Within HSE06@PBE, hexagonal Ba₂CsAsCl₂ in P-6m2 (+2.25% strain applied along the [11-20] axis) is found to have a theoretical direct band gap of 1.613 eV.
Within GW (G₀W₀@PBE), hexagonal ZnRbCO₃F in P-6m2 (keeping the KZnCO₃F lattice) is found to have a theoretical direct band gap of 3.481 eV.